Simulation summary

α-Al2O3 in R-3c, interstitial Au, in its lowest form at each charge
functional: HSE06
remark: a doubtful state; not checked against measurements
lowest principal value of the elastic dipole (positive if it expands the crystal) (charge -1, Fermi level at the valence band top): 31.9 eV
middle principal value of the elastic dipole (positive if it expands the crystal) (charge -1, Fermi level at the valence band top): 44.7 eV
highest principal value of the elastic dipole (positive if it expands the crystal) (charge -1, Fermi level at the valence band top): 51.3 eV